{"compound": "a-Si3N4 with an areal density of 4.3 per nm² for NH2 and 4.3 per nm² for NH", "system": "(2,4-dimethylpentadienyl)(ethylcyclopentadienyl)ruthenium adsorbed on a full inhibitor layer of acetic acid (bound by AcOH + NH2* → C2H3O2* + NH3; 4.3 per nm²), cell footprint 1.16 nm²", "method": "transition-state theory on HSE06-D3(BJ)//r2SCAN+rVV10", "remark": "not checked against measurements; one patch of a glass that a learned potential made; the slab has a lower form; with estimated vibrations", "Arrhenius parameter E_a of molecular desorption at 250 °C [eV]": 0.88, "log10 of the molecular desorption rate constant in s⁻¹ at 150 °C": 8.3, "log10 of the molecular desorption rate constant in s⁻¹ at 250 °C": 10.4, "log10 of the molecular desorption rate constant in s⁻¹ at 350 °C": 11.7}
{"compound": "Mo(110) (clean surface)", "system": "tetrakis(dimethylamido)molybdenum adsorbed on a full inhibitor layer of acetylacetone (enol) (bound by Hacac → C5H7O2* + ½ H2; 3.3 per nm²), cell footprint 1.54 nm²", "method": "transition-state theory on optB88-vdW//r2SCAN+rVV10", "remark": "not checked against measurements; with estimated vibrations", "Arrhenius parameter E_a of molecular desorption at 250 °C [eV]": 0.78, "log10 of the molecular desorption rate constant in s⁻¹ at 150 °C": 9.3, "log10 of the molecular desorption rate constant in s⁻¹ at 250 °C": 11.1, "log10 of the molecular desorption rate constant in s⁻¹ at 350 °C": 12.3}
{"compound": "W(110) (clean surface)", "system": "butylphosphonic acid adsorbed, cell footprint 1.13 nm²", "method": "transition-state theory on rev-vdW-DF2//r2SCAN+rVV10", "remark": "this method missed its lab check on desorption", "Arrhenius parameter E_a of molecular desorption at 250 °C [eV]": 1.71, "log10 of the molecular desorption rate constant in s⁻¹ at 150 °C": -0.9, "log10 of the molecular desorption rate constant in s⁻¹ at 250 °C": 3.0, "log10 of the molecular desorption rate constant in s⁻¹ at 350 °C": 5.6, "log10 of the molecular desorption rate constant in s⁻¹ at 450 °C": 7.5}
{"compound": "bare tetragonal W2N(001), of the β-Mo2N type", "system": "RuO4 adsorbed, 1.46 nm² cell", "method": "transition-state theory on optB88-vdW//r2SCAN+rVV10", "remark": "not checked against measurements; its electronic state is in doubt; the slab has a lower form", "Arrhenius parameter E_a of molecular desorption at 250 °C [eV]": 10.17, "log10 of the molecular desorption rate constant in s⁻¹ at 150 °C": -102.7, "log10 of the molecular desorption rate constant in s⁻¹ at 250 °C": -79.6, "log10 of the molecular desorption rate constant in s⁻¹ at 350 °C": -63.9, "log10 of the molecular desorption rate constant in s⁻¹ at 450 °C": -52.5}
{"compound": "Mo native oxide, modeled as a-MoO3 with 4.1 OH/nm²", "system": "HfCl4 adsorbed on a full inhibitor layer of acetic acid (bound by AcOH + OH* → C2H3O2* + H2O; 4.1 per nm²), less one molecule per cell,, cell footprint 1.46 nm²", "method": "transition-state theory on optB88-vdW//r2SCAN+rVV10", "remark": "not checked against measurements; a better pose may have been missed; a structure isn't fully relaxed; one patch of a glass that a learned potential made; the reference layer relaxed to a lower form; with estimated vibrations", "Arrhenius parameter E_a of molecular desorption at 250 °C [eV]": 1.06, "log10 of the molecular desorption rate constant in s⁻¹ at 150 °C": 5.1, "log10 of the molecular desorption rate constant in s⁻¹ at 250 °C": 7.6, "log10 of the molecular desorption rate constant in s⁻¹ at 350 °C": 9.2}
{"compound": "TiN (100), bare", "system": "1,3-dimethylimidazol-2-ylidene adsorbed, cell footprint 1.16 nm²", "method": "transition-state theory on optB88-vdW//r2SCAN+rVV10", "remark": "not checked against measurements", "Arrhenius parameter E_a of molecular desorption at 250 °C [eV]": 1.41, "log10 of the molecular desorption rate constant in s⁻¹ at 150 °C": 0.9, "log10 of the molecular desorption rate constant in s⁻¹ at 250 °C": 4.1, "log10 of the molecular desorption rate constant in s⁻¹ at 350 °C": 6.3, "log10 of the molecular desorption rate constant in s⁻¹ at 450 °C": 7.8}
{"compound": "amorphous SiO2 with 4.1×10¹⁴ OH/cm²", "system": "HfCl4 adsorbed on a full inhibitor layer of methanesulfonic acid (bound by MeSO3H + OH* → CH3SO3* + H2O; 3.4 per nm²), cell footprint 1.45 nm²", "method": "transition-state theory on ωB97M-V//r2SCAN+rVV10", "remark": "not checked against measurements; one patch of a glass that a learned potential made; the slab has a lower form; with estimated vibrations", "Arrhenius parameter E_a of molecular desorption at 250 °C [eV]": 1.47, "log10 of the molecular desorption rate constant in s⁻¹ at 150 °C": 1.2, "log10 of the molecular desorption rate constant in s⁻¹ at 250 °C": 4.6, "log10 of the molecular desorption rate constant in s⁻¹ at 350 °C": 6.8}
{"compound": "bare C54-TiSi2(001)", "system": "tetrakis(dimethylamido)molybdenum adsorbed, 1.57 nm² cell", "method": "transition-state theory on rev-vdW-DF2//r2SCAN+rVV10", "remark": "not checked against measurements; the slab has a lower form", "Arrhenius parameter E_a of molecular desorption at 250 °C [eV]": 4.20, "log10 of the molecular desorption rate constant in s⁻¹ at 150 °C": -25.9, "log10 of the molecular desorption rate constant in s⁻¹ at 250 °C": -16.4, "log10 of the molecular desorption rate constant in s⁻¹ at 350 °C": -9.9, "log10 of the molecular desorption rate constant in s⁻¹ at 450 °C": -5.2}
{"compound": "Co(0001) (clean surface)", "system": "butylphosphonic acid adsorbed, cell footprint 1.47 nm²", "method": "transition-state theory on rev-vdW-DF2//r2SCAN+rVV10", "remark": "this method missed its lab check on desorption", "Arrhenius parameter E_a of molecular desorption at 250 °C [eV]": 1.21, "log10 of the molecular desorption rate constant in s⁻¹ at 150 °C": 4.8, "log10 of the molecular desorption rate constant in s⁻¹ at 250 °C": 7.6, "log10 of the molecular desorption rate constant in s⁻¹ at 350 °C": 9.4, "log10 of the molecular desorption rate constant in s⁻¹ at 450 °C": 10.7}
{"compound": "amorphous Al2O3 with 7.2×10¹⁴ OH/cm²", "system": "phenol adsorbed, cell footprint 1.11 nm²", "method": "transition-state theory on optB88-vdW//r2SCAN+rVV10", "remark": "not checked against measurements; includes a surface proton's move; one patch of a glass that a learned potential made; the slab has a lower form", "Arrhenius parameter E_a of molecular desorption at 250 °C [eV]": 1.29, "log10 of the molecular desorption rate constant in s⁻¹ at 150 °C": 2.8, "log10 of the molecular desorption rate constant in s⁻¹ at 250 °C": 5.7, "log10 of the molecular desorption rate constant in s⁻¹ at 350 °C": 7.7, "log10 of the molecular desorption rate constant in s⁻¹ at 450 °C": 9.1}
{"compound": "Ru(0001) (clean surface)", "system": "tetrakis(dimethylamido)hafnium adsorbed on a full inhibitor layer of acetylacetone (enol) (bound by Hacac → C5H7O2* + ½ H2; 2.5 per nm²), less one molecule per cell,, cell footprint 1.57 nm²", "method": "transition-state theory on rev-vdW-DF2//r2SCAN+rVV10", "remark": "not checked against measurements; with estimated vibrations", "Arrhenius parameter E_a of molecular desorption at 250 °C [eV]": 0.70, "log10 of the molecular desorption rate constant in s⁻¹ at 150 °C": 10.7, "log10 of the molecular desorption rate constant in s⁻¹ at 250 °C": 12.3}
{"compound": "wurtzite CoO(0001) with 5.7 bridging OH per nm² (a model of cobalt's native oxide)", "system": "MoO2Cl2 adsorbed, 1.40 nm² cell", "method": "transition-state theory on r2SCAN+rVV10", "remark": "not checked against measurements; includes a rearrangement of the surface", "Arrhenius parameter E_a of molecular desorption at 250 °C [eV]": 2.98, "log10 of the frequency factor for molecular desorption in s⁻¹ at 250 °C": 17.6, "log10 of the molecular desorption rate constant in s⁻¹ at 150 °C": -17.9, "log10 of the molecular desorption rate constant in s⁻¹ at 250 °C": -11.1, "log10 of the molecular desorption rate constant in s⁻¹ at 350 °C": -6.5, "log10 of the molecular desorption rate constant in s⁻¹ at 450 °C": -3.2}